Calculated properties

Calculations on ScB7N8 (space group Cmm2) with DFT (LDA) yield a conduction-band effective mass of 0.79 m_0.